Computed values

Formula  Case  Functional  Remark  E$_a$ from the adsorbed state [eV]  Transition-state energy relative to the separated reactants [eV]  Backward barrier from an intermediate [eV]  max(E$_j$ − E$_i$) over all states i and later states j of the reaction path, including the desorbed state [eV]
α-cristobalite SiO2(101) with 4.9 single silanols per nm²  reaction O-Co(C5H5)* + iPrOH → O-Co(OiPr)* + CpH (co-reactant's ligand exchange; following O-H* + CoCp2 → O-Co(C5H5)* + CpH; the grafted Co is bonded to one O and one OH of the surface), 1.63 nm² cell  HSE06-D3(BJ)//r2SCAN+rVV10  r2SCAN+rVV10 missed its lab check on barriers; a second program differs on some of this step's energies; the reference surface isn't in its lowest form; the reference surface relaxed to a lower form  1.10  0.12  0.62  1.43